First-principles data

SiC3 in C2, No. 5 by r²SCAN (remark: doubtful) -> energy of mixing from Si and C in the P43212 structure 174 meV/atom